{"formula": "amorphous SiO2 with 4.1 OH per nm²", "case": "reaction O-H* + AlMe2(OiPr) → O-AlMe2* + iPrOH (AlMe2(OiPr) = isopropoxodimethylaluminium) at a full inhibitor layer of (dimethylamino)trimethylsilane (bound by SiMe3(NMe2) + H* → SiC3H9* + C2H7N; 2.8 per nm²), 1.45 nm² cell, gas at 10 Pa", "xc": "transition-state theory on rev-vdW-DF2//r2SCAN+rVV10", "remark": "not checked against measurements; one patch of a glass that a learned potential made; the slab has a lower form; with estimated vibrations", "Arrhenius activation energy referenced to the adsorbed state at 250 °C [eV]": 0.75, "log k (base 10, k in s⁻¹) for the surface reaction from the adsorbed state at 250 °C": 1.8, "log kb (base 10, backward reaction, s⁻¹) at 250 °C": 5.8, "lg of the reactive collision probability at the surface at 250 °C": -11.9}